First-principles data

compound, space group, system, method, remark, result, expt.
ZnPbHg6Se8, Pm, -, HSE06, -, calculated smallest direct gap 0.964 eV; median energy of the optical transitions 4.100 eV, -
2H-NbTe₂, -, -, PET-OMat-S (machine-learned potential), doubtful: it includes the strain energy of another functional's geometry, formation energy -0.44 eV/atom, -
monoclinic SnSeO₅, #15, pressure: 1.5 GPa, CHGNet 0.3.0 (machine-learned potential), -, volume 14.5 Å³/atom, -
orthorhombic Nb₇W₅, #65, -, PBEsol, -, density of states within about 0.4 eV of the Fermi level 0.810 states/eV per atom, -
hexagonal SrCaPt₆Al₄, #191, -, r2SCAN, -, volume 17.9 Å³/atom, -
AlB2-type MnB₂, #191, -, AM05, -, net magnetic moment 0.00 μB/atom, "saturation moment per atom = 0.0833 μB (AlB2 type, bulk magnetic measurements)"
VAg5, P2/m, at 1.5 GPa, r2SCAN, -, net magnetic moment 0.00 μB/atom, -
hexagonal La₄PdCuZn₂, #187, -, rVV10, without LO-TO splitting, highest zone-center phonon frequency 191 cm-1, -